Computed values

B4BiAsSb2 (Amm2), -1.6% biaxial strain in the (001) plane by HLE17 → strong optical absorption onset E_onset at 10 μm⁻¹ 2.611 eV, R(589 nm) 34.31 %, n at 589 nm 3.824, optical extinction coefficient at a wavelength of 589 nm 0.114, n at 193 nm 1.830, optical extinction coefficient at a wavelength of 193 nm 3.104